Computed values

[r²SCAN with half a core hole] amorphous In-Ga-Zn oxide (In:Ga:Zn = 5:1:3), O atom (of a hydroxyl; neighbours Zn at 2.03 Å (which has 4 O), Zn at 2.08 Å (4 O), In at 2.28 Å (6 O); H at 0.996 Å; 1.0 Å from the defect) at interstitial H (charge +1; as a hydroxyl; nearest metals Zn at 2.3 Å, Zn at 2.6 Å, In at 2.6 Å, In at 2.6 Å and Ga at 2.8 Å), 1 eV broadening, energy scale calibrated to ZnO's measured peak (remark: not checked against measurements; a learned potential made the glass): absorption cross-section at the only O K-edge peak = 1.97 Mb
[DFT-PBEsol] interstitial O in a heterostructure of monoclinic ZrO2(010) between TiN(001) electrodes carrying 5.5 extra O per square nanometre, 2.4 Å into the electrode, measured from interface 1, 9.2×10¹³/cm² (remark: one site in one model; the defect moves or rebonds away from this site; not checked against measurements): E_form (E_F = electrode Fermi level, μ referenced to molecular O2) = -1.00 eV
[BEEF-vdW on rev-vdW-DF2 geometries] Co(0001) (clean surface), ordered monolayer of the amine C18H39N (R-NH2 → RNH2*, R = octadecyl), coverage 5.44 molecules nm⁻², 2 per surface cell (remark: not checked against measurements): reaction energy per molecule relative to the uncoated surface and gas-phase molecules (negative = favorable) = -1.48 eV, bare-substrate work function = 5.14 eV
[ωB97X-D3(BJ)] gaseous Si(O)Me2⁻, doublet, anion of: dimethyloxosilicon: zero point energy (ZPE) = 2.053 eV